Simulation summary

BaCa4Ge2N6 (space group C2/m, no. 12), (001)-oriented surface
functional: r2SCAN
specific surface energy: 0.98 J/m^2